Crystal	Space group	Case	Theory	Remark	Result
K5AgO2S	P4/mmm, no. 123	in the unit cell of K5AuO2S	PBEsol+D3	-	calculated bandgap 1.73 eV
ordered Cd0.8Hg0.2Se	I-4m2, no. 119	-	DFT (r2SCAN)	-	m_e* 0.07 m_0
ZrCo3B	Pm-3m, no. 221	-	MACE-MPA-0 (machine-learned potential)	-	longitudinal sound speed in the polycrystalline material 6.357 km/s; S-wave velocity of the polycrystalline material 3.384 km/s; elastic Debye temperature θ_D 496.2 K
Ag2Au2SnSb	P4mm, no. 99	-	DFT (r2SCAN)	-	average volume per atom 20.5 Å³ per atom
SnZr2S2Se4	C2, no. 5	-	optB86b-vdW	doubtful: it includes the strain energy of another functional's geometry	E_f -1.07 eV/atom
K2PbF2Cl2	I4/mmm	-	DFT (PBEsol)	-	elastic Debye temperature θ_D 198.0 K
RhPt2Zn	Cmmm, no. 65	biaxially strained by -4.5% in the (001) plane	HSEsol	-	wavenumber of the lowest-lying optical phonon at the Brillouin zone centre (negative if imaginary) 83.44 cm-1
Ba2N	P4/nmm, no. 129	-	DFT (r2SCAN)	-	density 3.526 g/cm3; avg. NN distance r_NN 2.467 Å; lattice constant a 5.124 Å; unit-cell parameter c 10.35 Å; ⟨d_NN⟩ (N site, 5-fold coordination) 2.694 Å